Simulation summary

Calculations on tetrakis(dimethylamido)hafnium adsorbed on a full inhibitor layer of 1-hexyne (bound by BuCCH → C6H9* + ½ H2; 6.3 per nm²), less one molecule per cell, on bare ruthenium(0001) (in-plane cell area 1.57 nm²) with rev-vdW-DF2//r2SCAN+rVV10 (remark: not checked against measurements) yield a molecular ΔE_ads (negative for binding) of -0.51 eV.
With optB88-vdW//r2SCAN+rVV10, we obtain for HfCl4 adsorbed on a full inhibitor layer of butanal (bound by butanal → C4H7O* + ½ H2; 5.9 per nm²), less one molecule per cell, on bare molybdenum(110) (in-plane cell area 1.54 nm²) (remark: not checked against measurements; the adsorbed precursor has a lower state, perhaps behind a barrier) a molecular ΔE_ads (negative for binding) of -0.55 eV.
Calculations on tricarbonyl(trimethylenemethane)ruthenium adsorbed on a full inhibitor layer of aniline (bound by aniline → C6H6N* + ½ H2; 4.5 per nm²), less one molecule per cell, on bare TiN(100) surface (in-plane cell area 1.78 nm²) with r2SCAN+rVV10 (remark: not checked against measurements) yield a molecular ΔE_ads (negative for binding) of -0.44 eV.
Calculations on MoO2Cl2 adsorbed on a full inhibitor layer of pivalic acid (bound by tBuCOOH + OH* → C5H9O2* + H2O; 2.8 per nm²) on non-crystalline SiO₂ with 4.1 surface OH groups per square nanometer (in-plane cell area 1.45 nm²) with ωB97M-V//r2SCAN+rVV10 (remark: not checked against measurements; one patch of a glass that a learned potential made; the slab has a lower form) yield a molecular ΔE_ads (negative for binding) of -0.71 eV.
Calculations on tricarbonyl(trimethylenemethane)ruthenium adsorbed on a full inhibitor layer of acetylacetone (enol) (bound by Hacac + NH2* → C5H7O2* + NH3; 3.4 per nm²), less one molecule per cell, on non-crystalline Si₃N₄ with 4.3 surface NH₂ and 4.3 surface NH per square nanometer (in-plane cell area 1.16 nm²) with HSE06-D3(BJ)//r2SCAN+rVV10 (remark: not checked against measurements; one patch of a glass that a learned potential made; the slab has a lower form) yield a molecular ΔE_ads (negative for binding) of -0.58 eV.
With r2SCAN+rVV10, we obtain for WF6 adsorbed on a full inhibitor layer of acetic acid (bound by AcOH + OH* → C2H3O2* + H2O; 5.4 per nm²) on non-crystalline Al₂O₃ with 7.2 surface OH groups per square nanometer (in-plane cell area 1.11 nm²) (remark: not checked against measurements; one patch of a glass that a learned potential made; the reference layer relaxed to a lower form; the slab has a lower form) a molecular ΔE_ads (negative for binding) of -0.56 eV.
Calculations on 2,2,6,6-tetramethyl-3,5-heptanedione (enol) adsorbed on non-crystalline HfO₂ with 6.7 surface OH groups per square nanometer (in-plane cell area 2.39 nm²) with optB88-vdW//r2SCAN+rVV10 (remark: not checked against measurements; one patch of a glass that a learned potential made) yield a molecular ΔE_ads (negative for binding) of -1.72 eV.
Calculations on bis(diethylamino)silane adsorbed on a full inhibitor layer of (dimethylamino)trimethylsilane (bound by SiMe3(NMe2) → SiC5H14N* + ½ H2; 2.0 per nm²), less one molecule per cell, on bare W(110) (1.48 nm² cell) with r2SCAN+rVV10 (remark: not checked against measurements) yield a molecular ΔE_ads (negative for binding) of -3.65 eV.